First-principles data

At the RPBE level, Ru substituting for Al at the Σ5 (210)[001] symmetric tilt grain boundary in L12 Al3Sc (0.89 solute atoms per nm²) (remark: not checked against measurements) shows an E_seg at the most stable site vs. the same site type in bulk Al3Sc (negative if bound) of -0.85 eV.